Calculated properties

Within r2SCAN+rVV10, the (0001) surface of Sr2Bi2Te5 [No. 164] (against: Si) is found to have a semilocal ionisation energy of 5.27 eV and a semilocal electron affinity of 4.47 eV.

Cu2InAlSe3S [No. 1] was studied in r2SCAN+rVV10, where its volume equals 22 Å³ per atom.

Rb2MgI4 [No. 139] was studied in HSE06, where its calculated least direct gap equals 3.87 eV.

Ti2CrRh [P4/mmm] (no spin) was studied in r2SCAN, where its density equals 7.38 g/cm³, its cohesive energy equals 5.00 eV/atom and its states at Fermi level equals 0.778 per eV per atom.

Within r2SCAN, β-Zn2V2O7 [C2/m] is found to have an energy of formation of -2.2 eV per atom.

CaTeO3 (calcium tellurite) [No. 4] was studied in r2SCAN, where its depth of the self-trapped hole's level equals 2.27 eV and its hole self-trapping energy equals 0.81 eV.

The (023) surface of Hf4GaC2 [No. 63] was studied in r2SCAN, where its work function equals 3.6 eV.

Within r2SCAN, D03-ordered triiron aluminide is found to have a density of 6.67 g/cm³, an energy above competing phases of 46 meV/atom, a cohesive energy of 4.54 eV/atom and a states at Fermi level of 1.13 per eV per atom. Experimentally, it has a density of 6.72 g/cm³.

Within G0W0 with spin-orbit coupling, CsAlSe2 [No. 15] is found to have a calculated band gap of 4.8 eV.

Within r2SCAN+U+rVV10, perovskite TlCrO3 is found to have a bulk modulus of 203 GPa.

The (11-1) surface of Pb2WO5 [C2/m] was studied in r2SCAN, where its surface energy equals 0.3 J/m².

Within r2SCAN, Hf2CoCuGe2 [No. 26] is found to have a net moment of 0.0 μB per atom.

Within r2SCAN+rVV10, FeGe8As7Te20 [No. 8] is found to have a volume of 27 Å³ per atom.

corundum-type Mg4Ta2O9 [P-3c1] was studied in HSE06 with spin-orbit coupling where it matters, at 300 K, where its density-of-states mass of the electrons in HSE06 equals 1.30 mₑ.

Within HSE06, Sr2Sc2(B2O5)(BO3)2 [No. 2] is found to have a calculated least direct gap of 6.50 eV.

The (010) surface of Hf3TiN [No. 12] was studied in r2SCAN, where its surface energy equals 1.8 J/m².

Within r2SCAN, MgPt4Cu [No. 65] is found to have a net moment of 0.0 μB per atom.

Ti5CN4 [R-3m] was studied in r2SCAN, where its bulk modulus equals 289 GPa.

The (131) surface of LuIn2 [No. 65] was studied in r2SCAN (remark: on (131), O next to Lu, H to In and Lu), where its barrier to splitting adsorbed H2O in r2SCAN equals 0.49 eV and its transition-state energy for splitting H2O in r2SCAN equals -0.429 eV.

The (210) surface of Ca6ThO8 [No. 225] was studied in r2SCAN, where its surface energy equals 1.0 J/m².

Ni4Cu3 [R-3m] was studied in r2SCAN, where its energy of formation equals 0.0 eV per atom.

The (100) surface of gamma-magnesium orthogermanate was studied in r2SCAN+U, where its ionization potential equals 7.7 eV.

The (010) surface of Y5Sb4Se [No. 71] was studied in r2SCAN, where its adsorption energy of whole NH3 in r2SCAN equals -1.07 eV.

LuRh7 [No. 225] was studied in r2SCAN, where its density equals 12.75 g/cm³, its energy above competing phases equals -5 meV/atom, its cohesive energy equals 5.60 eV/atom and its states at Fermi level equals 0.90 per eV per atom.

Interstitial H in c-Zr3N4 [I-43d] was studied in r2SCAN (remark: in a cell of 28 atoms, may include the filling of a band), where its binding energy of one added H atom equals -1.69 eV.

Within r2SCAN, the (001) surface of Pt5TlSi [P4/mmm] is found to have an adsorption energy of O by r2SCAN of 1.376 eV, an adsorption energy of OOH by r2SCAN of 3.42 eV and an adsorption energy of O less that of OOH by r2SCAN of -2.04 eV.

Within r2SCANh, Ag16Ga15AsTe8S24 [No. 1] is found to have a net moment of 0.0 μB per atom.

Lu2ZrO5 [P-1] was studied in r2SCAN, where its shear modulus equals 77 GPa and its Young's modulus equals 200 GPa.

Within r2SCAN+rVV10, MgHg2CdTe4 [No. 121] is found to have a net moment of 0.0 μB per atom.

Within HSE06, ZnInAsTe [No. 160] (elements: In and Zn) is found to have an energy of the cheapest swap of In and Zn of 0.36 eV.

SbTeSe4 [No. 10] (compare: mixture) was studied in RPBE, where its volume in RPBE equals 38.41 Å³ per atom and its formation energy in RPBE equals -0.029 eV per atom.

Within the study of adsorption in HSE06+D4 (starting from r2SCAN's structures), the (123) surface of Ba3Ag11 [No. 71] is found to have an adsorption energy of S by HSE06+D4 of -2.02 eV.